Task: estimate the HSE06 on r²SCAN geometries result for a Ga atom (bonded to 5 O; 2.89 Å from the defect) at an O vacancy with one H 2.9 Å away (charge -1; as H on metal; the missing O was bonded to 3 Ga; the metals nearest to the vacant site are Ga at 1.6 Å, Ga at 1.6 Å, Ga at 2.1 Å, Ga at 3.4 Å and Ga at 3.4 Å) in amorphous Ga-Zn-O with Ga:Zn = 5:1 (remark: such values missed their lab check; a learned potential made the glass; metals trap two of the electrons).
Answer: gallium-71 quadrupolar coupling C_Q -19.0 MHz

Q: What does LAK on r²SCAN geometries give for a Ga atom (bonded to 4 O; 3.91 Å from the defect) at interstitial H (charge -1; as a hydroxyl; nearest metals In at 2.4 Å, Ga at 2.5 Å, Ga at 2.7 Å, In at 2.8 Å and In at 2.8 Å) in amorphous mixed oxide of indium, gallium and zinc in the atomic proportions 1:4:1 (remark: such values missed their lab check; a learned potential made the glass; metals trap two of the electrons, and in HSE06 such forms are almost never as stable as charge +1; includes a lasting rearrangement of the glass)?
A: The gallium-71 quadrupolar coupling C_Q is 22.0 MHz.

Q: What does LAK on r²SCAN geometries give for a Ga atom (bonded to 4 O; 3.57 Å from the defect) at interstitial H (charge +1; as a hydroxyl; nearest metals Ga at 2.4 Å, Ga at 2.6 Å, Zn at 2.6 Å, Ga at 2.6 Å and Zn at 3.2 Å) in amorphous Ga-Zn oxide (Ga:Zn = 2:1) (remark: such values missed their lab check; a learned potential made the glass)?
A: The gallium-71 quadrupolar coupling C_Q is -14.4 MHz.

Task: estimate the r²SCAN with semicore states result for a Ga atom (bonded to 4 O at 1.82 to 1.95 Å) in amorphous In-Ga-O with In:Ga = 1:1 (sample 5, generated by quenching, no defect introduced) (remark: such values missed their lab check; a learned potential made the glass).
Answer: gallium-71 quadrupolar coupling C_Q 27.3 MHz

Q: What does LAK on r²SCAN geometries give for a Ga atom (bonded to 4 O; 2.58 Å from the defect) at an O vacancy (charge +2; the missing O was bonded to 1 In and 2 Ga; nearest metals In at 1.9 Å, Ga at 2.5 Å, Ga at 2.6 Å, Ga at 3.0 Å and Ga at 3.3 Å) in amorphous In-Ga-Zn oxide (In:Ga:Zn = 2:3:1) (remark: such values missed their lab check; a learned potential made the glass)?
A: The gallium-71 quadrupolar coupling C_Q is 13.7 MHz.

Task: estimate the DFT (r2SCAN) result for a Ga atom (bonded to 4 O; 3.91 Å from the defect) at an O vacancy holding one H (charge +1; as H on metal; the missing O was bonded to 3 In; nearest metals In at 2.2 Å, In at 2.5 Å, In at 2.6 Å, In at 2.8 Å and Ga at 3.0 Å) in amorphous In-Ga oxide (In:Ga = 3:1) (remark: such values missed their lab check; a learned potential made the glass).
Answer: gallium-71 quadrupolar coupling C_Q 12.1 MHz and asymmetry parameter of the nuclear quadrupole interaction 0.58

Q: What does HSE06 on r²SCAN geometries give for a Ga atom (bonded to 4 O; 3.79 Å from the defect) at an O vacancy holding one H (charge -1; as H on metal; the missing O was bonded to 3 Ga; nearest metals Ga at 1.4 Å, Ga at 1.7 Å, Ga at 2.1 Å, Ga at 3.1 Å and Ga at 3.5 Å) in Ga2O3 in the amorphous phase (remark: such values missed their lab check; a learned potential made the glass; metals trap two of the electrons)?
A: The gallium-71 quadrupolar coupling C_Q is 14.6 MHz.

Task: estimate the LAK on r²SCAN geometries result for a Ga atom (bonded to 5 O; to 6 O without the defect; 3.88 Å from the defect) at an O vacancy (charge +2; the missing O was bonded to 2 In and 1 Ga; nearest metals In at 1.6 Å, Ga at 2.6 Å, In at 2.6 Å, Ga at 3.1 Å and Ga at 3.6 Å) in amorphous In-Ga-O with In:Ga = 1:2 (remark: such values missed their lab check; a learned potential made the glass; includes a lasting rearrangement of the glass).
Answer: gallium-71 quadrupolar coupling C_Q 10.2 MHz

Q: What does LAK on r²SCAN geometries give for a Ga atom (neighbours O at 1.82, 1.86 and 1.93 Å; H at 1.55 Å; nearest metal Ga at 3.20 Å; 1.55 Å from the defect) at an O vacancy with one H 3.9 Å away (charge -1; as H on metal; the missing O was bonded to 2 Ga and 1 Zn; the metals nearest to the vacant site are Zn at 1.2 Å, Ga at 1.8 Å, Ga at 2.2 Å, Zn at 3.1 Å and Zn at 3.6 Å) in amorphous mixed oxide of indium, gallium and zinc in the atomic proportions 1:3:2 (remark: such values missed their lab check; a learned potential made the glass; metals trap two of the electrons, and in HSE06 such forms are almost never as stable as charge +1; includes a lasting rearrangement of the glass; the sign means little, as η is near 1)?
A: The gallium-71 quadrupolar coupling C_Q is -28.5 MHz and the asymmetry parameter of the nuclear quadrupole interaction is 0.90.

Q: What does HSE06 on r²SCAN geometries give for a Ga atom (bonded to 4 O; 2.50 Å from the defect) at an O vacancy (charge +2; the missing O was bonded to 2 Ga and 1 Zn; nearest metals Zn at 2.1 Å, Ga at 2.1 Å, Ga at 2.5 Å, Ga at 3.1 Å and Ga at 3.7 Å) in amorphous Ga-Zn-O with Ga:Zn = 1:1 (remark: such values missed their lab check; a learned potential made the glass; includes a lasting rearrangement of the glass)?
A: The gallium-71 quadrupolar coupling C_Q is 51.0 MHz.

Q: What does LAK on r²SCAN geometries give for a Ga atom (neighbours O at 1.83, 1.83 and 1.84 Å; H at 1.67 Å; nearest metal Ga at 2.98 Å; 1.67 Å from the defect) at an O vacancy holding one H (charge +1; as H on metal; the missing O was bonded to 3 Ga; nearest metals Ga at 1.9 Å, Ga at 2.2 Å, Ga at 2.5 Å, Ga at 3.4 Å and Ga at 3.4 Å) in amorphous In-Ga-O with In:Ga = 1:5 (remark: such values missed their lab check; a learned potential made the glass; includes a lasting rearrangement of the glass; the sign means little, as η is near 1)?
A: The gallium-71 quadrupolar coupling C_Q is 12.2 MHz and the asymmetry parameter of the nuclear quadrupole interaction is 0.88.

Task: estimate the LAK on r²SCAN geometries result for a Ga atom (bonded to 4 O at 1.83 to 1.86 Å) in amorphous mixed oxide of indium, gallium and zinc in the atomic proportions 1:3:6 (sample 8, generated by quenching, no defect introduced) (remark: such values missed their lab check; a learned potential made the glass).
Answer: gallium-71 quadrupolar coupling C_Q -7.2 MHz

Q: What does DFT (r2SCAN) give for a Ga atom (bonded to 5 O; 2.49 Å from the defect) at interstitial H (charge +1; as a hydroxyl; nearest metals Ga at 2.5 Å, Ga at 2.5 Å, Zn at 2.6 Å, In at 2.7 Å and In at 2.7 Å) in amorphous mixed oxide of indium, gallium and zinc in the atomic proportions 2:1:2 (remark: such values missed their lab check; a learned potential made the glass; includes a lasting rearrangement of the glass)?
A: The gallium-71 quadrupolar coupling C_Q is -11.7 MHz and the asymmetry parameter of the nuclear quadrupole interaction is 0.78.

Task: estimate the LAK on r²SCAN geometries result for a Ga atom (bonded to 4 O at 1.82 to 1.89 Å) (the lower in coupling of 2 such) in amorphous mixed oxide of indium, gallium and zinc in the atomic proportions 4:1:1 (sample 7, generated by quenching, no defect introduced) (remark: such values missed their lab check; a learned potential made the glass).
Answer: gallium-71 quadrupolar coupling C_Q 11.8 MHz

Q: What does HSE06 on r²SCAN geometries give for a Ga atom (bonded to 4 O; 3.83 Å from the defect) at an O vacancy (charge +2; the missing O was bonded to 1 In, 1 Ga and 2 Zn; nearest metals Ga at 2.5 Å, In at 2.6 Å, Zn at 2.6 Å, Zn at 3.4 Å and Ga at 3.5 Å) in amorphous mixed oxide of indium, gallium and zinc in the atomic proportions 1:2:1 (remark: such values missed their lab check; a learned potential made the glass; the sign means little, as η is near 1)?
A: The gallium-71 quadrupolar coupling C_Q is -26.2 MHz.

Q: What does HSE06 on r²SCAN geometries give for a Ga atom (bonded to 4 O; 2.78 Å from the defect) at interstitial H (charge -1; as a hydroxyl; nearest metals Zn at 2.4 Å, Zn at 2.4 Å, Ga at 2.8 Å, In at 2.9 Å and Ga at 3.0 Å) in amorphous In-Ga-Zn oxide (In:Ga:Zn = 2:1:1) (remark: such values missed their lab check; a learned potential made the glass; it may ionize in a larger cell; metals trap two of the electrons, and in HSE06 such forms are almost never as stable as charge +1)?
A: The gallium-71 quadrupolar coupling C_Q is 24.4 MHz.

Task: estimate the HSE06 on r²SCAN geometries result for a Ga atom (bonded to 4 O; 3.43 Å from the defect) at an O vacancy (charge +2; the missing O was bonded to 1 In, 1 Ga and 1 Zn; nearest metals In at 2.3 Å, Zn at 2.7 Å, Zn at 2.7 Å, Ga at 3.2 Å and Ga at 3.4 Å) in amorphous mixed oxide of indium, gallium and zinc in the atomic proportions 4:2:3 (remark: such values missed their lab check; a learned potential made the glass; includes a lasting rearrangement of the glass).
Answer: gallium-71 quadrupolar coupling C_Q 20.2 MHz

Task: estimate the LAK on r²SCAN geometries result for a Ga atom (bonded to 4 O; 3.71 Å from the defect) at interstitial H (charge -1; as a hydroxyl; nearest metals Zn at 2.5 Å, Zn at 2.5 Å, Zn at 2.8 Å, Zn at 2.9 Å and Ga at 3.0 Å) in amorphous Ga-Zn oxide (Ga:Zn = 1:5) (remark: such values missed their lab check; a learned potential made the glass; metals trap two of the electrons, and in HSE06 such forms are almost never as stable as charge +1; includes a lasting rearrangement of the glass).
Answer: gallium-71 quadrupolar coupling C_Q -14.3 MHz

Q: What does r²SCAN with semicore states give for a Ga atom (bonded to 4 O at 1.80 to 1.91 Å) in amorphous mixed oxide of indium, gallium and zinc in the atomic proportions 1:1:2 (sample 7, generated by quenching, no defect introduced) (remark: such values missed their lab check; a learned potential made the glass; the sign means little, as η is near 1)?
A: The gallium-71 quadrupolar coupling C_Q is -20.5 MHz.

Q: What does r²SCAN with semicore states give for a Ga atom (bonded to 4 O at 1.83 to 1.87 Å) (the lower in coupling of 2 such) in amorphous mixed oxide of indium, gallium and zinc in the atomic proportions 2:1:3 (sample 4, generated by quenching, no defect introduced) (remark: such values missed their lab check; a learned potential made the glass)?
A: The gallium-71 quadrupolar coupling C_Q is 5.8 MHz.

Q: What does HSE06 on r²SCAN geometries give for a Ga atom (bonded to 4 O; 3.53 Å from the defect) at an O vacancy holding one H (charge -1; as H on metal; the missing O was bonded to 3 In; nearest metals In at 1.7 Å, In at 1.8 Å, In at 2.2 Å, Zn at 3.1 Å and In at 3.2 Å) in InGaZnO4 in the amorphous phase (remark: such values missed their lab check; a learned potential made the glass; it may ionize in a larger cell; metals trap two of the electrons, and in HSE06 such forms are almost never as stable as charge +1)?
A: The gallium-71 quadrupolar coupling C_Q is 14.6 MHz.

Q: What does LAK on r²SCAN geometries give for a Ga atom (with a share of the trapped electrons; neighbours O at 1.84, 1.88 and 1.92 Å; nearest metal Zn at 2.53 Å; 1.54 Å from the defect) at an O vacancy (charge 0; the missing O was bonded to 2 Ga and 2 Zn; nearest metals Ga at 1.5 Å, Zn at 1.5 Å, Ga at 1.9 Å, Zn at 2.9 Å and Ga at 3.5 Å) in amorphous Ga-Zn-O with Ga:Zn = 1:2 (remark: such values missed their lab check; a learned potential made the glass; the sign means little, as η is near 1)?
A: The gallium-71 quadrupolar coupling C_Q is 14.9 MHz and the asymmetry parameter of the nuclear quadrupole interaction is 0.87.

Q: What does LAK on r²SCAN geometries give for a Ga atom (bonded to 4 O at 1.80 to 1.89 Å) in amorphous mixed oxide of indium, gallium and zinc in the atomic proportions 3:2:1 (sample 6, generated by quenching, no defect introduced) (remark: such values missed their lab check; a learned potential made the glass)?
A: The gallium-71 quadrupolar coupling C_Q is 20.7 MHz.

Q: What does r²SCAN with semicore states give for a Ga atom (bonded to 5 O at 1.85 to 2.24 Å) in amorphous In-Ga-O with In:Ga = 2:1 (sample 5, generated by quenching, no defect introduced) (remark: such values missed their lab check; a learned potential made the glass)?
A: The gallium-71 quadrupolar coupling C_Q is 18.2 MHz.